DFT results

Calculations on InAlO3 [R3c] with PET-OMat-S (machine-learned potential) yield a lowest ω$_{opt}$(Γ) (< 0 if imaginary) of 138.8 cm⁻¹, an orientation-averaged phonon thermal conductivity at 300 K of 9.239 W m⁻¹ K⁻¹, a lattice thermal conductivity perpendicular to the c axis at 300 K of 9.037 W m⁻¹ K⁻¹, a κ$_L$,c(300 K) of 9.643 W m⁻¹ K⁻¹ and an isotropic average of the lattice thermal conductivity tensor at 300 K in the absence of isotopic disorder of 9.247 W m⁻¹ K⁻¹.

Calculations on HfGaSe [No. 129] with hybrid DFT (HSE06) (remark: without LO-TO splitting) yield a highest Γ-point phonon frequency of 223 cm⁻¹.

Calculations on Sc$_5$Co$_4$Cu [No. 123] with PET-OMat-S (machine-learned potential) yield a bulk modulus B of 106 GPa.

With DFT (r2SCAN), we obtain for Ba$_2$NbS$_2$Se$_2$ [No. 139] a ρ$_{ph}$(300 K) in the ab plane of 89.35 μΩ-cm, a ρ$_c$ (phonon-limited, 300 K) of 194.5 μΩ-cm, an electron-phonon coupling constant λ of 0.446 and an electronic mean free path at T = 300 K of 3.272 nm.

Calculations on Al$_2$Co [No. 123] with DFT (r2SCAN) yield a formation energy per atom of -0.37 eV per atom.

Calculations on YInGaAlN$_4$ [No. 6] with DFT-PBEsol yield a static ε$_r$ of 12.2.

Calculations on LaGdCo$_6$B$_4$ [No. 191] with DFT-PBEsol yield a computed E$_{gap}$ of 0.00 eV.

Calculations on SrAl2Te4 [P4/nbm] (-3% biaxial strain in the (110) plane, other dimensions held) with mBJ yield a computed E$_{gap}$ of 1.81 eV.

Calculations on SnGeSi$_6$ [No. 25] (external pressure of 4 GPa) with MS2 yield a volume of 21.1 A^3/atom.

With DFT-PBEsol, we obtain for Ta$_2$Li [No. 11] (external pressure of 15 GPa) a computed E$_{gap}$ of 0.00 eV.

With HSE12, we obtain for tetragonal Cs2SrZnBi2 [P-4m2, tetragonal] a volume of 42.6 A^3/atom.

Calculations on AlBN$_2$ [No. 115] with DD-RSH-CAM yield a computed direct band gap of 5.244 eV.

Calculations on MgTi$_2$C [No. 160] with PET-OMat-S (machine-learned potential) yield a Hill shear modulus of 50.58 GPa, a Hill-averaged Young's modulus of 127.7 GPa, a C$_{11}$ of 214.8 GPa, a C$_{12}$ of 63.79 GPa, a C$_{13}$ of 29.59 GPa and a C$_{33}$ of 150.8 GPa.

With hybrid DFT (HSE06), we obtain for CaZnGa$_6$ [No. 123] (remark: without LO-TO splitting) a highest Γ-point phonon frequency of 206 cm⁻¹.

With DFT (LDA), we obtain for Ta$_2$AgAl [No. 139] a lowest ω$_{opt}$(Γ) (< 0 if imaginary) of 119.4 cm⁻¹.

With hybrid DFT (HSE06), we obtain for body-centered cubic Pb (remark: doubtful: it includes the strain energy of another functional's geometry) a total energy with respect to the face-centered cubic phase of 59.30 meV atom⁻¹.

With DFT (r2SCAN), we obtain for Fe$_3$GeAl$_2$ [No. 123] (remark: doubtful: it relaxed to a cell whose proportions differ from the given one's by over 8%) a volume of 12.7 A^3/atom.

Calculations on AgScS$_2$ [No. 156] with DFT (r2SCAN) (remark: without LO-TO splitting) yield a highest Γ-point phonon frequency of 357 cm⁻¹.

Calculations on MgAu$_2$Sn [No. 6] with SevenNet-l3i5 (machine-learned potential) (remark: doubtful) yield a formation energy per atom of -0.37 eV per atom.

Calculations on Au$_2$ZnGeSe$_4$ [No. 121] with hybrid DFT (HSE06) yield a mean density of states in a window of roughly ±0.2 eV centred on E$_F$ of 0.016 states/eV per atom.

Calculations on Fr$_2$NaGaCl$_3$F$_3$ [No. 42] with PET-MAD-S 1.6 (machine-learned potential) yield a highest Γ-point phonon frequency of the simulation cell of 504.2 cm⁻¹.

With PBEsol+DMFT, we obtain for TaCr$_2$N [No. 65] a computed E$_{gap}$ of 0.00 eV.

With DFT-PBEsol, we obtain for Y4Se3OF4 [I4mm] (remark: doubtful: the cell and its end members may not have kept one structure) a ΔH$_{mix}$ relative to YOF (P4/nmm) and YSeF (P4/nmm) of 115.2 meV atom⁻¹.

Calculations on W$_2$TaNbC$_4$ [No. 47] (fixed Ti$_2$TaNbC$_4$ cell) with hybrid DFT (HSE06) yield a computed E$_{gap}$ of 0.00 eV.

With DFT (r2SCAN), we obtain for La$_2$Hf$_2$O$_7$ [No. 12] a volume of 18.1 A^3/atom.

With hybrid DFT (HSE06), we obtain for In$_3$Al$_2$As$_4$Sb [No. 160] a computed direct band gap of 0.163 eV.

With DFT (LDA), we obtain for VN$_2$S$_6$ [No. 146] (remark: doubtful: this method may have relaxed the cell to another structure than the given one) a volume of 15.2 A^3/atom.

Calculations on HfCrSi$_2$C$_4$ [No. 156] with r2SCAN+rVV10 yield a volume of 11.9 A^3/atom.

Calculations on Ga$_2$PSb [No. 122] with SCAN yield a computed E$_{gap}$ of 0.89 eV.

With PBEsol+SOC, we obtain for V4ZrS5Se5 [P3m1] a mean density of states in a window of roughly ±0.4 eV centred on E$_F$ of 0.660 states/eV per atom, a largest atomic spin magnetic moment of 1.097 μ_B and a largest absolute orbital contribution to an atom's magnetic moment of 0.013 μ_B.

With optB88-vdW, we obtain for Sr$_2$SbBr [No. 166] a volume of 36.7 A^3/atom.

Calculations on beta-BaZrF$_6$ (+3% equibiaxial strain in (001)) with G0W0+BSE yield a lowest direct exciton binding energy of 2.359 eV, an E$_X$ (lowest bright state) of 8.977 eV and a refractive index at 589 nm including excitonic effects of 1.540.